Calculated properties

r2SCAN run on ZrFeAs (Pnma) finished: formation energy per atom = -0.8 eV/atom
r2SCAN+D4 run on C2 Cl5 N1 (P2_1/m) finished: cell volume per atom = 25 Å³ per atom